WC run on La₂O (No. 123) finished: formation energy from the elements = -1.93 eV/atom
optB88-vdW run on Ta2AuGa (Cmm2) finished: formation energy from the elements = -0.08 eV/atom
DFT (r2SCAN) run on Ti₃TaAl₄ (No. 5) finished: formation energy from the elements = -0.33 eV/atom
r2SCAN+rVV10 run on SnGeSi₂O₈ (No. 65) finished: formation energy from the elements = -2.34 eV/atom
DFT-LDA run on LaYO₂H₂ (No. 115) finished: formation energy from the elements = -2.51 eV/atom
DFT (r2SCAN) run on GaAl4AsSb4 (R3m) finished: formation energy from the elements = -0.29 eV/atom
PET-OMat-S+D3(BJ) (machine-learned potential) run on CsLiHgSe₂ (No. 119) finished: formation energy from the elements = -0.93 eV/atom
PET-OMat-S (machine-learned potential) run on Nb₂NiAl₃ (No. 194) finished: formation energy from the elements = -0.51 eV/atom
AM05 run on Zr₂AgAl (No. 139) finished: formation energy from the elements = -0.26 eV/atom
hybrid DFT (HSE06) run on In2Al3P4Sb (R3m) finished: formation energy from the elements = -0.43 eV/atom
hybrid DFT (HSE06) run on TaW₄ (No. 166) finished: formation energy from the elements = -0.08 eV/atom
PET-OMAD-S (machine-learned potential) run on Al₃AsSb₂ (No. 156) finished: formation energy from the elements = -0.19 eV/atom
PET-OMat-S (machine-learned potential) run on Mg₂LaS₃ (No. 164) finished: formation energy from the elements = -1.58 eV/atom
PET-OMAD-S (machine-learned potential) run on HgCu2SiS2Se2 (Fmm2) finished: formation energy from the elements = -0.36 eV/atom
mBEEF run on Ni3Cu (P4/mmm) finished: formation energy from the elements = 0.03 eV/atom
DFT-LDA run on AlSiO₃ (No. 162) (remark: doubtful: it includes the strain energy of another functional's geometry) finished: formation energy from the elements = -3.01 eV/atom